Computed values

LAK on r2SCAN geometries run on amorphous In-Ga-Zn oxide (In:Ga:Zn = 5:1:6), In atom (bonded to 4 O and 1 H; to 4 O without the defect; 1.88 Å from the defect) at an O vacancy holding two H (charge 0; as two H on metals; the missing O was bonded to 2 In and 1 Ga; nearest metals Ga at 1.8 Å, In at 2.1 Å, Zn at 3.0 Å, In at 3.2 Å and Zn at 3.4 Å) (remark: such values missed their lab check, which had only other elements; a learned potential made the glass; includes a lasting rearrangement of the glass) finished: quadrupole coupling constant C_Q of ¹¹⁵In = -224 MHz
r2SCAN with semicore states run on non-crystalline InGaZnO4, In atom (bonded to 5 O at 2.00 to 2.25 Å), quenched sample no. 7, free of defects (remark: such values missed their lab check, which had only other elements; a learned potential made the glass; the sign means little, as η is near 1) finished: quadrupole coupling constant C_Q of ¹¹⁵In = -150 MHz
LAK on r2SCAN geometries run on amorphous indium gallium zinc oxide with an atomic ratio of In:Ga:Zn = 2:1:1, In atom (bonded to 5 O and 1 H; to 6 O without the defect; 2.08 Å from the defect) at an O vacancy holding one H (charge +1; as H on metal; the missing O was bonded to 1 In, 1 Ga and 1 Zn; nearest metals Ga at 1.7 Å, Zn at 2.1 Å, In at 2.1 Å, In at 3.6 Å and In at 3.8 Å) (remark: such values missed their lab check, which had only other elements; a learned potential made the glass) finished: quadrupole coupling constant C_Q of ¹¹⁵In = -252 MHz
LAK on r2SCAN geometries run on non-crystalline In2O3, In atom (bonded to 5 O; 2.76 Å from the defect) at interstitial H (charge -1; as H on metal; nearest metals In at 1.8 Å, In at 1.9 Å, In at 2.8 Å, In at 2.9 Å and In at 3.5 Å) (remark: such values missed their lab check, which had only other elements; a learned potential made the glass; usually not the lowest form at this charge) finished: quadrupole coupling constant C_Q of ¹¹⁵In = -279 MHz
LAK on r2SCAN geometries run on amorphous indium gallium zinc oxide with an atomic ratio of In:Ga:Zn = 10:1:1, In atom (bonded to 5 O; 3.89 Å from the defect) at an O vacancy holding one H (charge -1; as H on metal; the missing O was bonded to 3 In and 1 Zn; nearest metals In at 1.7 Å, In at 2.0 Å, In at 2.3 Å, In at 3.5 Å and In at 3.9 Å) (remark: such values missed their lab check, which had only other elements; a learned potential made the glass; it may ionize in a larger cell; metals trap two of the electrons, and in HSE06 such forms are almost never as stable as charge +1; the sign means little, as η is near 1) finished: quadrupole coupling constant C_Q of ¹¹⁵In = 121 MHz
LAK on r2SCAN geometries run on amorphous In-Ga-Zn oxide (In:Ga:Zn = 1:2:1), In atom (bonded to 5 O; 3.97 Å from the defect) at interstitial H (charge -1; as H on metal; nearest metals Ga at 1.6 Å, Ga at 2.4 Å, Ga at 2.7 Å, Ga at 2.8 Å and Zn at 3.4 Å) (remark: such values missed their lab check, which had only other elements; a learned potential made the glass; usually not the lowest form at this charge) finished: quadrupole coupling constant C_Q of ¹¹⁵In = -284 MHz
r²SCAN run on amorphous indium gallium zinc oxide with an atomic ratio of In:Ga:Zn = 1:1:2, In atom (bonded to 4 O; 3.82 Å from the defect) at an O vacancy (charge +2; the missing O was bonded to 2 Ga and 1 Zn; nearest metals Ga at 2.1 Å, Zn at 2.4 Å, Zn at 3.1 Å, Ga at 3.2 Å and Zn at 3.5 Å) (remark: such values missed their lab check, which had only other elements; a learned potential made the glass) finished: quadrupole coupling constant C_Q of ¹¹⁵In = -141 MHz, EFG asymmetry parameter η = 0.73
HSE06 on r2SCAN geometries run on amorphous In-Ga oxide (In:Ga = 1:1), In atom (bonded to 6 O; 2.57 Å from the defect) at interstitial H (charge +1; as a hydroxyl; nearest metals In at 2.6 Å, Ga at 2.8 Å, In at 2.8 Å, Ga at 3.0 Å and Ga at 3.0 Å) (remark: such values missed their lab check, which had only other elements; a learned potential made the glass) finished: quadrupole coupling constant C_Q of ¹¹⁵In = -358 MHz
HSE06 on r2SCAN geometries run on amorphous oxide of In and Zn in the atomic ratio 5:1, In atom (bonded to 5 O; 3.69 Å from the defect) at an O vacancy holding one H (charge +1; as H on metal; the missing O was bonded to 3 In and 1 Zn; nearest metals In at 2.0 Å, Zn at 2.5 Å, In at 2.6 Å, In at 2.8 Å and In at 3.0 Å) (remark: such values missed their lab check, which had only other elements; a learned potential made the glass) finished: quadrupole coupling constant C_Q of ¹¹⁵In = 165 MHz
r²SCAN run on amorphous oxide of In and Ga in the atomic ratio 2:1, In atom (bonded to 5 O; to 6 O without the defect; 2.82 Å from the defect) at interstitial H (charge +1; as a hydroxyl; nearest metals Ga at 2.5 Å, Ga at 2.6 Å, Ga at 2.6 Å, In at 2.8 Å and In at 2.9 Å) (remark: such values missed their lab check, which had only other elements; a learned potential made the glass) finished: quadrupole coupling constant C_Q of ¹¹⁵In = 268 MHz, EFG asymmetry parameter η = 0.34
LAK on r2SCAN geometries run on amorphous oxide of In and Ga in the atomic ratio 3:1, In atom (bonded to 4 O; to 5 O without the defect; 2.23 Å from the defect) at an O vacancy (charge 0; the missing O was bonded to 2 In and 1 Ga; nearest metals Ga at 1.6 Å, In at 2.0 Å, In at 2.2 Å, Ga at 3.0 Å and In at 3.5 Å) (remark: such values missed their lab check, which had only other elements; a learned potential made the glass) finished: quadrupole coupling constant C_Q of ¹¹⁵In = -215 MHz
LAK on r2SCAN geometries run on amorphous indium gallium zinc oxide with an atomic ratio of In:Ga:Zn = 4:1:1, In atom (bonded to 6 O; 3.48 Å from the defect) at an O vacancy holding one H (charge -1; as H on metal; the missing O was bonded to 4 In; nearest metals In at 1.8 Å, In at 2.0 Å, In at 2.6 Å, In at 2.8 Å and In at 3.4 Å) (remark: such values missed their lab check, which had only other elements; a learned potential made the glass; it may ionize in a larger cell; metals trap two of the electrons, and in HSE06 such forms are almost never as stable as charge +1) finished: quadrupole coupling constant C_Q of ¹¹⁵In = 97 MHz
HSE06 on r2SCAN geometries run on amorphous indium gallium zinc oxide with an atomic ratio of In:Ga:Zn = 5:1:3, In atom (with a share of the trapped electrons; neighbours O at 2.15, 2.19, 2.23 and 2.34 Å; nearest metal Zn at 2.61 Å; 3.88 Å from the defect) at interstitial H (charge -1; as a hydroxyl; nearest metals Zn at 2.3 Å, Zn at 2.6 Å, Zn at 2.6 Å, In at 2.7 Å and Ga at 3.0 Å) (remark: such values missed their lab check, which had only other elements; a learned potential made the glass; it may ionize in a larger cell; metals trap two of the electrons, and in HSE06 such forms are almost never as stable as charge +1) finished: quadrupole coupling constant C_Q of ¹¹⁵In = -194 MHz, EFG asymmetry parameter η = 0.14
r²SCAN run on amorphous oxide of In and Zn in the atomic ratio 1:1, In atom (bonded to 6 O at 2.14 to 2.32 Å), quenched sample no. 4, free of defects (remark: such values missed their lab check, which had only other elements; a learned potential made the glass) finished: quadrupole coupling constant C_Q of ¹¹⁵In = -100 MHz, EFG asymmetry parameter η = 0.78
r²SCAN run on amorphous In-Ga-Zn oxide (In:Ga:Zn = 2:2:1), In atom (bonded to 6 O; 2.63 Å from the defect) at interstitial H (charge -1; as a hydroxyl; nearest metals Zn at 2.5 Å, In at 2.6 Å, In at 2.6 Å, Zn at 2.9 Å and Ga at 3.0 Å) (remark: such values missed their lab check, which had only other elements; a learned potential made the glass; metals trap two of the electrons, and in HSE06 such forms are almost never as stable as charge +1; includes a lasting rearrangement of the glass) finished: quadrupole coupling constant C_Q of ¹¹⁵In = -170 MHz, EFG asymmetry parameter η = 0.46
HSE06 on r2SCAN geometries run on amorphous indium gallium zinc oxide with an atomic ratio of In:Ga:Zn = 2:1:2, In atom (bonded to 5 O; 3.00 Å from the defect) at interstitial H (charge -1; as H on metal; nearest metals In at 1.8 Å, Zn at 1.8 Å, In at 3.0 Å, Zn at 3.1 Å and Zn at 3.2 Å) (remark: such values missed their lab check, which had only other elements; a learned potential made the glass; usually not the lowest form at this charge) finished: quadrupole coupling constant C_Q of ¹¹⁵In = -194 MHz
LAK on r2SCAN geometries run on amorphous In-Ga-Zn oxide (In:Ga:Zn = 4:2:3), In atom (bonded to 5 O; 3.12 Å from the defect) at interstitial H (charge +1; as a hydroxyl; nearest metals Zn at 2.3 Å, In at 2.4 Å, Ga at 2.5 Å, Zn at 2.7 Å and In at 3.0 Å) (remark: such values missed their lab check, which had only other elements; a learned potential made the glass; includes a lasting rearrangement of the glass) finished: quadrupole coupling constant C_Q of ¹¹⁵In = 132 MHz
r²SCAN run on amorphous In-Zn oxide (In:Zn = 1:3), In atom (bonded to 6 O at 2.13 to 2.32 Å), defect-free, quenched sample 3 (remark: such values missed their lab check, which had only other elements; a learned potential made the glass) finished: quadrupole coupling constant C_Q of ¹¹⁵In = -165 MHz, EFG asymmetry parameter η = 0.77
r²SCAN run on amorphous indium gallium zinc oxide with an atomic ratio of In:Ga:Zn = 3:2:1, In atom (bonded to 5 O at 2.07 to 2.19 Å), quenched sample no. 1, free of defects (remark: such values missed their lab check, which had only other elements; a learned potential made the glass) finished: quadrupole coupling constant C_Q of ¹¹⁵In = 194 MHz, EFG asymmetry parameter η = 0.58
LAK on r2SCAN geometries run on amorphous indium gallium zinc oxide with an atomic ratio of In:Ga:Zn = 3:1:1, In atom (bonded to 6 O; 2.67 Å from the defect) at interstitial H (charge -1; as a hydroxyl; nearest metals In at 2.7 Å, In at 2.8 Å, In at 2.9 Å, Ga at 2.9 Å and Zn at 3.1 Å) (remark: such values missed their lab check, which had only other elements; a learned potential made the glass; it may ionize in a larger cell; metals trap two of the electrons, and in HSE06 such forms are almost never as stable as charge +1; includes a lasting rearrangement of the glass) finished: quadrupole coupling constant C_Q of ¹¹⁵In = 242 MHz
HSE06 on r2SCAN geometries run on amorphous oxide of In and Zn in the atomic ratio 2:1, In atom (bonded to 6 O at 2.07 to 2.34 Å), quenched sample no. 1, free of defects (remark: such values missed their lab check, which had only other elements; a learned potential made the glass; the sign means little, as η is near 1) finished: quadrupole coupling constant C_Q of ¹¹⁵In = -253 MHz
LAK on r2SCAN geometries run on amorphous In-Ga-Zn oxide (In:Ga:Zn = 3:1:2), In atom (bonded to 6 O; 3.06 Å from the defect) at interstitial H (charge +1; as a hydroxyl; nearest metals In at 2.6 Å, In at 2.6 Å, In at 2.7 Å, Ga at 2.8 Å and Ga at 2.9 Å) (remark: such values missed their lab check, which had only other elements; a learned potential made the glass) finished: quadrupole coupling constant C_Q of ¹¹⁵In = -67 MHz